DFT results

formula & symmetry & theory & excess of the least direct gap over the band gap by DD-r2SCANH [eV] \\
\hline
tetragonal SrMgTe$_{2}$ & I4/mcm, no. 140 & DD-r²SCANH with spin-orbit coupling & 0.00 \\
cubic CsCu$_{3}$Ge$_{4}$Si$_{3}$S$_{12}$ & P$\bar{4}$3n, no. 218 & DD-r²SCANH with spin-orbit coupling & 0.02 \\
cubic Pb$_{2}$AlTaO$_{6}$ & Fm$\bar{3}$m, no. 225 & DD-r²SCANH with spin-orbit coupling & 0.00 \\
tetragonal Li$_{6}$Ag$_{4}$Cd$_{2}$In$_{7}$AsSe$_{4}$S$_{16}$ & I$\bar{4}$, no. 82 & DD-r²SCANH with spin-orbit coupling & 0.19 \\
perovskite LaLuO$_{3}$ & - & DD-r²SCANH with spin-orbit coupling & 0.09 \\
monoclinic LiCa$_{2}$AlAs$_{2}$Se & P2/m, no. 10 & DD-r²SCANH with spin-orbit coupling & 0.00 \\
cubic Zn$_{3}$BeTe$_{4}$ & P$\bar{4}$3m, no. 215 & DD-r²SCANH with spin-orbit coupling & 0.02 \\
Hf3GeO8 & P-43m & DD-r²SCANH with spin-orbit coupling & 0.03 \\
tetragonal Be$_{2}$SnSiAs$_{4}$ & I$\bar{4}$, no. 82 & DD-r²SCANH with spin-orbit coupling & 0.44 \\
triclinic Li$_{3}$Zn$_{2}$Be$_{2}$Al$_{3}$S$_{10}$ & P1, no. 1 & DD-r²SCANH with spin-orbit coupling & 0.00 \\
monoclinic HgPtS$_{2}$ & P2$_{1}$/c, no. 14 & DD-r²SCANH with spin-orbit coupling & 0.34 \\
cubic KBiSe$_{2}$ & Fd$\bar{3}$m, no. 227 & DD-r²SCANH with spin-orbit coupling & 0.25 \\
monoclinic KSbO$_{2}$ & C2/c, no. 15 & DD-r²SCANH with spin-orbit coupling & 0.00 \\
orthorhombic BaTa$_{2}$O$_{6}$ & Pbam, no. 55 & DD-r²SCANH with spin-orbit coupling & 0.60 \\
LiIn2S3Cl & P4332 & DD-r²SCANH with spin-orbit coupling & 0.09 \\
rhombohedral ThCd$_{3}$P$_{2}$Se$_{2}$ & R3m, no. 160 & DD-r²SCANH with spin-orbit coupling & 0.00 \\